{"compound": "ScGaAl2N4", "space_group": "P2/m", "method": "PBEsol", "remark": "without LO-TO splitting", "top zone-centre optical mode [cm^-1]": 715}
{"compound": "Sc3InO", "space_group": "Pmmm", "method": "PBEsol", "bulk modulus B [GPa]": 96}
{"compound": "HfZr2S2Se4", "space_group": "P3m1", "system": "-0.75% biaxial strain in the (0001) plane", "method": "rVV10", "computed lowest direct bandgap [eV]": 0.865}
{"compound": "Ag3Au3Hf2Zn3Zr", "space_group": "Imm2", "method": "PET-OMat-S (machine-learned potential)", "polycrystalline shear wave velocity [km/s]": 1.382, "Debye characteristic temperature from elastic data [K]": 178.6}
{"compound": "Tl3BiSe4", "space_group": "I4/mmm", "method": "PBEsol", "lowest q = 0 optical phonon frequency ν_opt (minus sign if imaginary) [cm^-1]": 30.73}
{"compound": "F6SrTi", "space_group": "R-3m", "system": "-1.5% biaxial strain in the (0001) plane", "method": "r2SCAN", "atomic volume [Å^3/atom]": 12.6}
{"compound": "Cd4STe3", "space_group": "Cm", "method": "Stillinger-Weber (force field)", "lowest q = 0 optical phonon frequency ν_opt (minus sign if imaginary) [cm^-1]": 58.32}
{"compound": "zinc-blende CdS", "system": "+2.4% uniaxial strain along [111], other dimensions held", "method": "LDA", "elastic strain energy [meV/atom]": 3.956, "longitudinal stress in uniaxial tension (+) or compression (−) [GPa]": 2.461}